Calculations on the reaction 1/2 [Cu(iPr-amd)]2(g) + [Al(CH3)2Cl]2(g) → Cu(s) + Al(iPr-amd)Cl2(g) + Al(CH3)3(g) + CH3(g) (iPr-amd: N,N'-diisopropylacetamidinate) with ωB97M-V with measured sublimation enthalpies (remark: this method missed its lab check) yield a 298 K reaction enthalpy of 1.03 eV.
Calculations on an In atom (neighbours O at 2.10, 2.15, 2.16 and 2.23 Å; H at 1.86 Å; nearest metal Zn at 3.10 Å; 1.86 Å from the defect) at an O vacancy holding one H (charge 0; as H on metal; the missing O was bonded to 3 In; nearest metals In at 2.1 Å, In at 2.1 Å, In at 2.2 Å, In at 3.1 Å and Zn at 3.5 Å) in amorphous In-Zn-O with In:Zn = 5:1 with LAK on r2SCAN geometries (remark: not checked against measurements; a learned potential made the glass; the structure isn't a minimum in HSE06; it may ionize in a larger cell; the isotropic part lacks core polarization; this form is never the stable one in HSE06) yield a ¹¹⁵In hyperfine tensor average (Axx + Ayy + Azz)/3 of 217 MHz, a ¹¹⁵In A-tensor principal value (smallest by absolute value) of 206 MHz, a middle eigenvalue of the In-115 hyperfine matrix (ordered by magnitude) of 206 MHz and an A_max(¹¹⁵In) (hyperfine principal value of largest magnitude) of 240 MHz.
Calculations on a surface Zr atom (bonded to 6 O, and to N of the adsorbate; 1.2 Å below the adsorbate-free surface's top heavy atom) beside the adsorbed product of the step O-Zr(C5H5)(NMe2)2* → O-Zr(C5H5)(NMeCH2)* + HNMe2 (earlier: ZrCp(NMe2)3 binds at O-H and loses NMe2 as HNMe2) on hydroxylated (-111) face of monoclinic-phase ZrO2 bearing 4.5 bridging OH groups per square nanometer (coverage 0.75 per nm²) with r2SCAN ΔSCF on r2SCAN+rVV10 geometries (remark: its lab check passed, but had no case like this; the product may have lower forms; less sure for a transition metal in a compound) yield a Zr 3d5/2 initial-state shift vs. the substrate line of 0.10 eV.
With r2SCAN+rVV10, we obtain for the etch step (*Ge)GeF3 → *GeF + GeF2(g) (GeF2 leaving; once the site has reacted with 2 HF) on Ge(110), with one H on each top Ge atom (1.36 nm² cell) a transition-state shift in the cell's outward dipole moment, referenced to the surface before the step of -0.16 e Å and a Hirshfeld charge on the reacting F atom at the transition state of -0.21 e.
With DLPNO-CCSD(T)/CBS//B3LYP-D4 plus ωB97M-V/SMD solvation, we obtain for the reaction NH2OH + GeH(GeH3)3 → Ge(GeH3)3(ONH2) + H2 in aqueous solution (undissociated molecules at 1 mol/L in pure water, no explicit solvent) (remark: checked against only a few measurements) a reaction Gibbs energy ΔrG at 25 °C of 15.3 kJ mol⁻¹.
Calculations on the gas-phase ligand exchange NbH3Cp2 + AlH3 → NbH4Cp + AlH2Cp with ωB97M-V//ωB97X-D3(BJ) (remark: not checked against measurements) yield an enthalpy change of the reaction at 298 K of 221.1 kJ mol⁻¹, a Gibbs free energy of reaction at 100 °C and 1 bar of 193.6 kJ mol⁻¹, a Gibbs free energy of reaction at 200 °C and 1 bar of 186.2 kJ mol⁻¹, a Gibbs free energy of reaction at 300 °C and 1 bar of 178.8 kJ mol⁻¹ and a Gibbs free energy of reaction at 400 °C and 1 bar of 171.3 kJ mol⁻¹.
Calculations on gaseous OH (name: hydroxyl radical) with binary-encounter-Bethe (BEB) theory on G0W0 levels//ωB97X-D3(BJ) (remark: not checked against measurements) yield an electron energy at the ionization cross section maximum of 98 eV.
Calculations on Co on La's site in hexagonal La2O3 [P-3m1] (charge +2, spin 3, about Cs symmetry, nucleus: La with 7 O at 2.32 to 2.77 Å, 3.39 Å from the atom with the most spin) with HSE06 (remark: hardly checked against measurements for such a metal; a lower, rearranged state exists; the isotropic part lacks core polarization) yield a smallest-magnitude principal value of the ¹³⁹La hyperfine tensor of 4.34 MHz, a ¹³⁹La A-tensor principal component (intermediate in magnitude) of 4.67 MHz and an eigenvalue of the ¹³⁹La hyperfine interaction tensor with the largest absolute value of 9.03 MHz.
With optB88-vdW//rev-vdW-DF2, we obtain for cyclo[CH(SiCl3)CHCHCHCH] adsorbed on Mo/Si-terminated tetragonal MoSi2(110) (remark: the same calculation in rev-vdW-DF2 missed its lab check; some starts fell apart, so it may be short-lived) an adsorption energy E_ads (negative = bound) of -1.77 eV and a formation energy relative to HCl(g), SiH4(g), CH4(g) and H2(g) of 1.55 eV.
With PBE0-D3(BJ)//ωB97X-D3(BJ), we obtain for the gas-phase ion-pair formation e⁻ + Zr(SiMe3)(OMe)3 → Zr(OMe)3⁺ + SiMe3⁻ + e⁻ (remark: not checked against measurements) a thermochemical threshold Eth(0 K) of 7.61 eV.
Calculations on the reaction Si-O + H2S → Si-SH + H-O of one molecule with one Si-O bond in organosilicate glass (SiCOH) with 25% of its bridges as Si-CH2-Si (Si32C16O48H32 model) (at one 1.62 Å bond picked for a low product, with the attacked Si bonded to 4 O, and the leaving O to 2 Si at an angle of 131° to the bond) with PBE0-D3(BJ) on r2SCAN+rVV10 geometries (remark: barely checked against measurements; the glass is a bond-switching model; probably about 0.2 eV too low, to judge by coupled cluster on molecules) yield a reaction barrier measured from the free molecule and the empty glass of 2.30 eV and a transition-state energy above the molecule's lowest state beside the bond of 2.79 eV.
With r2SCAN-D4//ωB97X-D3(BJ), we obtain for the gas-phase reaction SiH2Cl2 + CH3CH2OH → SiHCl2OCH2CH3 + H2 (remark: the same calculation in ωB97M-V missed its lab check on activation energies) a H(TS) − H(separated reactants) at 298 K on the singlet (S = 0) surface of 89.8 kJ mol⁻¹.